First-principles data

formula	system	functional	remark	result
N on O's site in amorphous InGaZnO4 (cooled at 3 K/ps)	at an O site originally bonded to Zn at 1.98 Å, In at 2.15 Å, In at 2.17 Å, In at 2.19 Å	HSE	a learned potential made the glass; not checked against measurements, and a related check on crystals missed; a single hole may be bound too weakly; one site in one model	effective correlation energy U -0.03 eV
interstitial O in amorphous In-Ga-Zn oxide (In:Ga:Zn = 3:1:1)	at a site where it rests at charge 0 as a peroxide ion, with O bonded to Ga at 1.89 Å, In at 2.23 Å, and O bonded to Zn at 2.03 Å, In at 2.24 Å	HSE06 (relaxed in HSE06)	a learned potential made the glass; not checked against measurements, and a related check on crystals missed; one site in one model	effective correlation energy U -1.27 eV
missing Si atom near the interface of SiO2 with Si(001) (model 3)	8.8 Å into the Si from interface 2, Si coordination 4	HSE	one site in one model; the defect moves or rebonds away from this site; this method missed its lab check	effective correlation energy U (charge 0) 0.73 eV
interstitial O2 molecule in a-InGaZnO of composition In:Ga:Zn = 3:2:1	void-adjacent site whose q = 0 configuration is triplet O2 with neither O metal-bound	r²SCAN	a learned potential made the glass; not checked against measurements, and a related check on crystals missed; one site in one model	effective correlation energy U 0.23 eV
near-interface V_O, amorphous SiO2 on 1L MoS2	2-coordinated site (all Si) in amorphous SiO2, 2.7 Å away from interface 1	r²SCAN+rVV10	one site in one model; not converged with the cell's size; the same calculation in HSE06 missed its lab check	effective correlation energy U (charge +1) -0.47 eV
V_Ge near the interface of Si0.5Ge0.5 grown pseudomorphically on Si(001)	in the Si0.5Ge0.5, 4.9 Å away from interface 1, site bonded to 2 germanium and 2 silicon atoms	TASK	one site in one model; the same calculation in HSE06 missed its lab check	effective correlation energy U (charge -1) 0.04 eV
interstitial O in amorphous In-Ga oxide (In:Ga = 1:5)	at a site where it rests at charge 0 as a peroxide ion, with O bonded to Ga at 1.89 Å, In at 2.19 Å, and O bonded to Ga at 1.92 Å, Ga at 1.99 Å	r²SCAN	a learned potential made the glass; not checked against measurements, and a related check on crystals missed; a single hole may be bound too weakly; one site in one model; a lower form of another sort isn't counted	effective correlation energy U -0.57 eV
C on Si's site near the interface of SiO2 on 4H-SiC(1-100)	2.0 Å into the 4H-SiC from interface 1, at a site bonded to 4 C	r²SCAN	one site in one model; the same calculation in HSE06 missed its lab check	effective correlation energy U (charge 0) 2.25 eV; effective correlation energy U (charge -1) 0.64 eV